Computed values

- amorphous InGaZnO4 cooled from the melt at 3 K/ps, Zn atom (bonded to 5 O; to 4 O without the defect; 2.85 Å from the defect) at interstitial H (charge -1; as a hydroxyl; nearest metals Ga at 2.4 Å, Ga at 2.5 Å, Zn at 2.5 Å, Ga at 2.6 Å and In at 2.7 Å): DFT-r2SCAN (remark: such values missed their lab check; a learned potential made the glass; metals trap two of the electrons, and in HSE06 such forms are almost never as stable as charge +1; includes a lasting rearrangement of the glass) ⁶⁷Zn quadrupolar coupling constant C_Q 21.8 MHz, quadrupolar asymmetry parameter ηQ 0.54